Simulation summary

amorphous Si3N4 surface with 4.3 NH2 and 4.3 NH groups per nm², surface N atom (bonded to 2 Si, and to Si of the adsorbate; 1.0 Å below the adsorbate-free surface's top heavy atom) beside the adsorbed product of the step N-H* + SiMe3(NMe2) → N-SiMe3* + HNMe2, adsorbed at an areal density of 0.86/nm² by HSE06 ΔSCF on r2SCAN+rVV10 geometries (remark: its lab check passed, but had no case like this; one small patch, and a learned potential made the glass; the surface is metastable, as it has a lower form; the product may have lower forms) → core-level N 1s binding energy (from the vacuum level of the adsorbate-free surface, calibrated to one measured line) 400.87 eV, core-level N 1s binding-energy shift (relative to the substrate's own line) -0.20 eV